Crystal  Symmetry  Case  Theory  Remark  Result
Sc2PdAg  Fm-3m, no. 225  point defect V(Ag)⁰, 32-atom cell, from the pure elements  hybrid DFT (HSE06)  doubtful: it includes the strain energy of another functional's geometry  formation energy 0.97 eV
Co2NiCu  R3m, no. 160  -  SevenNet-0 (machine-learned potential)  -  volume 11.2 Å³ per atom
Ba2GaSi3  Fmmm, no. 69  -  DFT (r2SCAN)  -  lattice constant a 8.320 Å; lattice constant b 10.31 Å; lattice constant c 14.42 Å
Hf3Se2Te4  P3m1, no. 156  point defect Te(Se)⁰ (site 2 of 2), 36-atom cell  rev-vdW-DF2  doubtful  density of states within about 0.4 eV of the Fermi level 0.239 states/eV per atom
Rb5Cl4I(110)  C2/m, no. 12  13.4 Å film  DFT (r2SCAN)  -  surface energy 0.28 J/m²
WRh3Al2(110)  P4/mmm, no. 123  12.1 Å film  vdW-DF-cx  doubtful: it includes the strain energy of another functional's geometry  surface energy 2.71 J/m²
YScO2  R-3m, no. 166  point defect V(Sc)⁰, 28-atom cell  DFT (LDA)  doubtful  net spin moment of the cell 0.215 μB; largest spin moment on one atom 0.035 μB
Cs2TlRhCl6  Fm-3m, no. 225  point defect Te(Cl), 1 in 24  hybrid DFT (HSE06)  -  calculated widest gap near the Fermi level 1.267 eV; calculated gap between filled and empty levels 1.267 eV; net spin moment of the cell 1 μB; largest spin moment on one atom 0.551 μB